First-principles data

When AlCo4LiO8 in F-43m, #216 (temperature: 300) is calculated with HSE, the lattice thermal conductivity along the most conductive direction at room temperature from the Boltzmann transport equation with HSE06 is 77.49 W m⁻¹ K⁻¹, the orientation-averaged phonon thermal conductivity at room temperature excluding phonon-isotope scattering (BTE with the HSE06 hybrid functional) is 78.24 W m⁻¹ K⁻¹, the four-phonon scattering fraction for heat-carrying phonons at room temperature (BTE, HSE06) is 1.4 %, the MFP below which phonons contribute 50% of κ_lat at room temperature (HSE06, BTE) is 289.4 nm, the lattice contribution to the a-axis thermal conductivity at room temperature (HSE06 + BTE) is 77.49 W m⁻¹ K⁻¹ and the κL along b at room temperature (BTE, HSE06) is 77.49 W m⁻¹ K⁻¹.
We ran HSE on ZnBe5O6 in P31m (temperature: 300) and found that its lattice thermal conductivity along the most conductive direction at room temperature from the Boltzmann transport equation with HSE06 is 47.00 W m⁻¹ K⁻¹, its orientation-averaged phonon thermal conductivity at room temperature excluding phonon-isotope scattering (BTE with the HSE06 hybrid functional) is 45.73 W m⁻¹ K⁻¹, its four-phonon scattering fraction for heat-carrying phonons at room temperature (BTE, HSE06) is 3.3 %, its MFP below which phonons contribute 50% of κ_lat at room temperature (HSE06, BTE) is 124.2 nm, its lattice contribution to the a-axis thermal conductivity at room temperature (HSE06 + BTE) is 42.56 W m⁻¹ K⁻¹ and its κL along b at room temperature (BTE, HSE06) is 42.56 W m⁻¹ K⁻¹.